DFT results

tetragonal Fe2MoO6 (iron molybdenum oxide) (space group P4_2/mnm) by r2SCAN+U → shear modulus 96 GPa, modulus of elasticity in tension 250 GPa